formula & symmetry & system & method & surface energy [J/m²] \\
\hline
rutile germanium dioxide & P4$_{2}$/mnm, #136 & (310) face & DFT (r2SCAN) & 1.4 \\